Computed values

Task: estimate the HSE06 on r2SCAN geometries result for a Zn atom (with a share of the trapped electrons; neighbours O at 1.96, 1.96 and 2.13 Å; nearest metal In at 2.61 Å; 4.0 Å from the defect) at interstitial H (charge -1; as a hydroxyl; nearest metals Zn at 2.3 Å, Zn at 2.3 Å, Zn at 2.5 Å, Zn at 2.5 Å and In at 2.6 Å) in a-In-Zn-O (cation ratio In:Zn = 1:5) (remark: such values missed their lab check; a learned potential made the glass; it may ionize in a larger cell; metals trap two of the electrons, and in HSE06 such forms are almost never as stable as charge +1).
Answer: ⁶⁷Zn quadrupole coupling constant (C_Q) 18.2 MHz and quadrupole asymmetry parameter η 0.62

Task: estimate the HSE06 on r2SCAN geometries result for an O atom (bonded to 3 In and 1 Zn; 3.93 Å from the defect) at interstitial H (charge -1; as a hydroxyl; nearest metals Zn at 2.5 Å, In at 2.5 Å, In at 2.7 Å, In at 2.8 Å and In at 3.0 Å) in amorphous phase of In-Ga-Zn-O with 4:1:1 cation stoichiometry (remark: such values missed their lab check; a learned potential made the glass; metals trap two of the electrons, and in HSE06 such forms are almost never as stable as charge +1; includes a lasting rearrangement of the glass).
Answer: C_Q(¹⁷O) 2.74 MHz

Q: What does r2SCAN+rVV10 give for a gain peak (mostly the symmetric N-H stretch of NH2 bonded to Si) in the infrared difference spectrum (after less before, reacting groups only, field normal to the surface, 20 cm-1 line width) of the step NH3(g) → NH2* + H* (at the two atoms of one dimer (bare Si and bare Si)) on bare Si(001) slab with the (2×1) reconstruction (2.4 nm² cell) (remark: not checked against measurements; the product may have lower forms)?
A: The infrared intensity per cell of a single line as high as the gain peak is 7.8 km/mol.

Q: What does RPBE give for Sb transport along the Σ11 (113)/[1-10] symmetric tilt grain boundary in face-centred cubic Rh (remark: the same calculation in r2SCAN missed its lab check)?
A: The Arrhenius activation energy for diffusion along [1-10], including any point-defect formation term is 2.04 eV, the Arrhenius activation energy for diffusion along [33-2], including any point-defect formation term is 2.82 eV, the minimum activation energy over directions, referenced to bulk diffusion is -1.07 eV and the ΔQ + E$_{seg}$ for the direction of lowest activation energy, with ΔQ = Q$_{gb}$ − Q$_{bulk}$ is -1.37 eV.